Simulation summary

Calculations on Au2CuPd7Sn2 [Cm] with DFT (PBEsol) yield a formation energy from the elements of -0.33 eV/atom.